First-principles data

r2SCAN gives BaPtSn3 (space group I4mm) a number of 5p electrons per tin atom in filled states of 2.8 and an occupied Sn 5p band centre relative to EF of -3.04 eV.
r2SCAN predicts that ScAgGaSn (space group Pmmm) has a C11 of 146 GPa, a C12 of 59.7 GPa, a C13 of 55.6 GPa, a C22 of 127 GPa, a C23 of 63.3 GPa and a C33 of 123 GPa.
r2SCAN gives strontium diselenite (SrSe2O5) (space group P-1, no. 2) a C45 of -3.4 GPa, a C46 of -2.9 GPa and a C56 of -1.2 GPa.
r2SCAN predicts that magnesium dimolybdate (MgMo2O7) (space group P21/c, no. 14) has a shear modulus G of 17.7 GPa, an E of 44.9 GPa, a lateral contraction ratio ν of 0.27, a density of 3.44 g/cm^3, a bulk modulus of 25.1 GPa and an A^U of 3.3.
r2SCAN+rVV10 shifted to the HSE06 gap predicts that ordered Cs1.5K0.5Te (space group P-4m2, no. 115) has a theoretical optical absorption onset relative to Eg of 0.51 eV, a direct optical absorption onset E_onset at 10 μm⁻¹ of 3.47 eV, a direct absorption coefficient at 589 nm of 0.00 per μm and an ideal solar cell efficiency for a 0.5 μm thick absorber with direct absorption only of 3.4 %.
r2SCAN+rVV10 shifted to the HSE06 gap gives TiBaNa2Se4 (space group I-42m, no. 121) a real part of the refractive index at 589 nm with the electric field perpendicular to c of 2.48 and a refractive index at 589 nm for light polarized along c of 2.47.
r2SCAN gives Ca3NTe (space group Pm-3m, no. 221) a plasma energy ħω_p of 3.59 eV, an RMS Fermi velocity of 6.03 ×10⁵ m/s, a ρ·λ of 23.4 ×10⁻¹⁶ Ω m² and a spin polarization P of the electric current of 14 %.
r2SCAN gives orthorhombic NiMnSi a shear modulus G of 88.7 GPa, an E of 224 GPa, a lateral contraction ratio ν of 0.26, a density of 6.56 g/cm^3, a bulk modulus of 155 GPa and an A^U of 0.61.
r2SCAN predicts that Zn7AgSr2 (space group P-4m2, no. 115) (remark: metallic, and in good metals electrons carry most of the heat) has a ratio of bulk to shear moduli (K/G) of 3.50, a longitudinal sound velocity of 3.58 km/s, a shear sound velocity of 1.63 km/s, an average acoustic velocity of 1.84 km/s, a Debye temperature (ΘD) of 200 K and an amorphous limit of the lattice thermal conductivity of 0.51 W m⁻¹ K⁻¹.
r2SCAN predicts that BeMgSe2 (space group Cm, no. 8) has an energy separation between the two highest valence bands of 0.09 eV.
r2SCAN gives ordered Ba0.5Ca0.5RuGe (space group P4mm, no. 99) a reflectance (λ = 450 nm) of 37 %, a reflectance (λ = 550 nm) of 41 %, a reflectance (λ = 633 nm) of 42 % and a reflectance (λ = 650 nm) of 40 %.
r2SCAN gives TaMn2Na3S6 (space group C2/m, no. 12) a mh at 6° to the (100) plane normal of 0.78 m_e, a b-axis hole effective mass of 1.0 m_e and an effective mass of holes at 6° to the c-axis of 2.2 m_e.
HSE06 predicts that CsGeICl2 (space group Cm, no. 8) has a theoretical band-gap energy of 1.41 eV.
r2SCAN+rVV10 predicts that CuC3N3H4Cl (space group P-1, no. 2) has an electron effective mass parallel to the layers of 2.8 m_e, an electron density-of-states effective mass of 3.2 m_e, an electron effective density of states (Nc) at 300 K of 1.5e+20 per cm³, an E_CB2 − E_CB1 of 0.21 eV, a hole effective mass mh* of 14 m_e and an effective hole mass in the layer plane of 19 m_e.
r2SCAN gives ZrHfCS (space group P-3m1, no. 164) a L* (CIELAB colour) of 73, an a* of 2, a CIELAB b* of 6 and a chroma C* of 6.
r2SCAN predicts that RhCoTe6 (space group R-3, no. 148) has a plasma energy ħω_p of 3.31 eV, an RMS Fermi velocity of 5.14 ×10⁵ m/s, a ρ·λ of 24.8 ×10⁻¹⁶ Ω m², a smallest principal plasma frequency of 2.98 eV, a maximum plasma frequency of 3.88 eV and a resistivity × MFP along the best axis of 19.1 ×10⁻¹⁶ Ω m².
r2SCAN predicts that LaPS (space group Pnma) has a C44 of 36.8 GPa, a C55 of 34.7 GPa and a C66 of 40.1 GPa.
r2SCAN+U gives Na2BiMoF8 (space group P2/m) an E_hull of 49 meV per atom, a density of 5.16 g/cm^3 and a formation energy E_f calculated with spin–orbit coupling (SOC) of -2.733 eV atom⁻¹.
r2SCAN+rVV10 predicts that potassium hexabromoselenate (K2SeBr6) (space group Fm-3m, no. 225) has an energy separation between the two highest valence bands of 0.00 eV.
r2SCAN predicts that PuMgAcO6 (space group P312, no. 149) has a volume of 15.0 Å3/atom.
r2SCAN+U predicts that MgCuP2O7 (space group C2, no. 5) has a number of 3d electrons per copper atom in filled states of 9.2, a normalized first moment of the occupied Cu 3d projected density of states about the VBM of -3.14 eV, a number of 3p electrons per phosphorus atom in filled states of 1.1, a normalized first moment of the occupied P 3p projected density of states about the VBM of -5.47 eV, a number of 2p electrons per oxygen atom in filled states of 5.1 and a normalized first moment of the occupied O 2p projected density of states about the VBM of -2.96 eV.
r2SCAN gives Ru4YbB4 (space group I41/acd, no. 142) a net spin moment of 0.00 μB per atom.
r2SCAN+rVV10 predicts that Cs2H4TeO6 (space group C2/c) has an electron effective mass parallel to the layers of 0.61 m_e, an electron density-of-states effective mass of 0.54 m_e, an electron effective density of states (Nc) at 300 K of 1e+19 per cm³, an E_CB2 − E_CB1 of 1.37 eV, a hole effective mass mh* of 45 m_e and an effective hole mass in the layer plane of 42 m_e.
r2SCAN gives Zn2Rh3MgY3 (space group Amm2, no. 38) a shortest Rh–Zn bond length of 2.61 Å, a shortest Mg–Rh bond length of 2.65 Å and a shortest Y–Rh bond length of 2.76 Å.
r2SCAN gives IrRhCo2Se8 (space group P2/m, no. 10) a D(EF) with spin-orbit interaction of 0.29 per eV per atom.
r2SCAN+rVV10 gives IrIBr6 (space group C2/m, no. 12) a Bader volume averaged over Ir sites of 15.6 Å³, a Bader volume averaged over I sites of 40.7 Å³ and a Bader volume averaged over Br sites of 31.5 Å³.
r2SCAN+rVV10 shifted to the HSE06 gap predicts that C2H4O (space group P21/c, no. 14) has a direct optical absorption onset E_onset at 1 μm⁻¹ of 7.66 eV, a theoretical optical absorption onset relative to Eg of 0.27 eV, a direct optical absorption onset E_onset at 10 μm⁻¹ of 8.10 eV, a direct absorption coefficient at 589 nm of 0.00 per μm and an ideal solar cell efficiency for a 0.5 μm thick absorber with direct absorption only of 0.0 %.
r2SCAN gives Rh3GdB2 (space group P6/mmm, no. 191) a volume-specific absorption cross-section σ_abs/V of a small sphere in H₂O (400–700 nm) of 17 μm²/μm³ and a volume-specific absorption cross-section σ_abs/V of a small sphere in H₂O (700–1350 nm) of 4.5 μm²/μm³.
HSE06 gives Sc2MnK3S6 (space group C2/m, no. 12) a theoretical Eg (direct) of 1.43 eV.
r2SCAN predicts that rhombohedral Fe17Gd2 has a principal component of the electric field gradient at the gadolinium site of 6.15 ×10²¹ V/m², a η of the EFG at Gd of 0.00, a magnitude of the Gd quadrupole coupling constant of 189 MHz and a max. NQR freq. (Gd) of 94.4 MHz.
r2SCAN gives PdCa3Si3 (space group C2/m, no. 12) a resistivity–mean free path product along the worst axis of 61.6 ×10⁻¹⁶ Ω m².
r2SCAN+U gives MgCoRuO6 (space group P-31c) a resistivity–mean free path product along the worst axis of 138 ×10⁻¹⁶ Ω m² and a spin polarization P of the electric current of 100 %.